Compound  Space group  Theory  DOS within ~0.2 eV of E_F [states/eV per atom]
RbLaTi2S6  P4/mmm, tetragonal  DFT (PBEsol)  0.222